We ran SevenNet-l3i5 (machine-learned potential) on Ba2Au6Tl5In in Pm and found that its K0 is 34 GPa.
When La4B2O4N in Cm is calculated with SevenNet-l3i5 (machine-learned potential), the K0 is 114 GPa.
We ran MACE-MPA-0 (machine-learned potential) on CaPdNiP2 in I-4m2 and found that its K0 is 115 GPa.
We ran PET-MAD-S 1.6+D3(BJ) (machine-learned potential) on In8Al2As8BiSb in Pm and found that its K0 is 55 GPa.
We ran PET-OMat-S (machine-learned potential) on Ca2Au3Zn6 in P-62m and found that its K0 is 55 GPa.
We ran r2SCAN on WS3 in Pm-3m and found that its K0 is 102 GPa.
We ran r2SCAN on La4Y4Bi3Sb in I4mm and found that its K0 is 56 GPa.
When Rb2NiCl5 in I4mm is calculated with PET-OMat-S (machine-learned potential), the K0 is 11 GPa.
We ran PBEsol on ordered GaP0.8As0.2 in I-4m2 and found that its K0 is 81 GPa.
We ran PET-MAD-S 1.6 (machine-learned potential) on RbK2I3 in P-3m1 and found that its K0 is 11 GPa.
We ran r2SCAN on La3Rh2In3 in P-62m and found that its K0 is 71 GPa.
When CsTiTe2 in C2/c is calculated with PBEsol, the K0 is 13 GPa.
When PtAg2Hg2Cu3 in Pmmm is calculated with SevenNet-0 (machine-learned potential), the K0 is 121 GPa.
We ran LDA on HgTeSe2 in C2/m (remark: doubtful: it relaxed to a cell whose proportions differ from the given one's by over 8%) and found that its K0 is 44 GPa.
We ran SevenNet-l3i5 (machine-learned potential) on Ti2MnCo6As6 in R-3 and found that its K0 is 101 GPa.
We ran PET-MAD-S 1.6 (machine-learned potential) on In6NSbP2As2 in Cm and found that its K0 is 61 GPa.
When BaScAuSe3 in P21/m is calculated with PET-MAD-S 1.6 (machine-learned potential), the K0 is 48 GPa.
When TiCoAl in P-62m is calculated with PBEsol, the K0 is 164 GPa.
When MgZn2InGaO6 in Pm is calculated with MACE-MPA-0+D3(BJ) (machine-learned potential), the K0 is 139 GPa.
We ran PBEsol on Co5Ga4Ge in P4/mmm and found that its K0 is 194 GPa.
When Sr2AgGe2 in C2/m is calculated with MACE-MPA-0 (machine-learned potential), the K0 is 29 GPa.
When antiperovskite Fe3PtN is calculated with r2SCAN, the K0 is 219 GPa.
We ran PBEsol on SrMg6In2 in P4/mmm and found that its K0 is 38 GPa.
When Mg4Te3S in Amm2 is calculated with HSE06 (remark: doubtful: the cell is unstable against strain in DFT), the K0 is 37 GPa.